Crystal & System & Method & Remark & Result \\
\hline
clean Mo(110) & MoO2Cl2 adsorbed on a full inhibitor layer of benzoic acid (bound by PhCOOH → C7H5O2* + ½ H2; 2.0 per nm²), 1.54 nm² slab cell, gas phase at 10 Pa & transition-state theory on optB88-vdW//r2SCAN+rVV10 & not checked against measurements; with estimated vibrations & log10 of the equilibrium fractional coverage by the intact molecule, ignoring reactions (400 °C) -0.7 \\
clean Cu(111) & reaction [C8H17S]* + Ru(tmm)(CO)3 → [C8H17S]Ru(tmm)(CO)2* + CO (Ru(tmm)(CO)3 = tricarbonyl(trimethylenemethane)ruthenium) at a full inhibitor layer of 1-octanethiol (bound by OctSH → C8H17S* + ½ H2; 6.1 per nm²), 1.48 nm² slab cell, gas phase at 10 Pa & transition-state theory on optB88-vdW//r2SCAN+rVV10 & not checked against measurements; from a constrained structure, not a true saddle; with estimated vibrations & log10 of the rate constant of the reaction from the adsorbed state in s⁻¹ (250 °C) -78.0 \\